Simulation summary

Crystal & Symmetry & System & Method & Result \\
\hline
trigonal CoAg & P-3m1, trigonal & iron substitutional on cobalt (Fe_{Co}) (3-fold site), 25% Fe-doped & OFR2 & DOS near EF (about ±0.4 eV) 0.746 states/eV per atom; spin polarization near the Fermi level -60.27 %; total magnetization of the cell 8.232 Bohr magnetons; maximum local spin moment 2.831 Bohr magnetons \\
CaRh3Sn2 & P6mm & neutral Sn-on-Rh antisite, 36-atom cell & optB88-vdW & DOS near EF (about ±0.4 eV) 0.421 states/eV per atom \\
hexagonal aluminum diboride (AlB₂) & P6/mmm, hexagonal & fluorine substitutional on boron (F_{B}), substituted fraction x = 1/36 & LDA & DOS near EF (about ±0.4 eV) 0.126 states/eV per atom \\
tetragonal MgWRh₆ & P4/mmm, tetragonal & - & r²SCAN+SOC & DOS near EF (about ±0.4 eV) 0.799 states/eV per atom \\
ZrBi & P213 & neutral Zr interstitial, 32-atom cell & r²SCAN+D3(BJ)-ATM+SOC & DOS near EF (about ±0.4 eV) 0.544 states/eV per atom \\
Y5Si3 & P63/mcm & Sb substituting for Si, 1 in 12 & HSE12s & DOS near EF (about ±0.4 eV) 0.487 states/eV per atom \\
orthorhombic Pt₇Ag₅ & Pmm2, orthorhombic & gold substitutional on platinum (Au_{Pt}) (site 1 of 5), substituted fraction x = 1/21 & HISS & DOS near EF (about ±0.4 eV) 0.427 states/eV per atom \\
V2NbTa2C5 & R-3m & - & r²SCAN & DOS near EF (about ±0.4 eV) 0.408 states/eV per atom \\
RuB2 & Pmmn & Nb substituting for Ru, 1 in 8 & HSE06 & DOS near EF (about ±0.4 eV) 0.134 states/eV per atom \\
monoclinic BaMg₉Al₃ & C2/m, monoclinic & zinc substitutional on magnesium (Zn_{Mg}) (10-fold site), substituted fraction x = 1/36 & r²SCAN+SOC & DOS near EF (about ±0.4 eV) 0.386 states/eV per atom \\
tetragonal Ca₂AuCu & P4/mmm, tetragonal & - & r²SCAN+SOC & DOS near EF (about ±0.4 eV) 0.594 states/eV per atom \\
tetragonal Si₄CGe₃ & P-4m2, tetragonal & - & HSE06 & DOS near EF (about ±0.4 eV) 0.030 states/eV per atom \\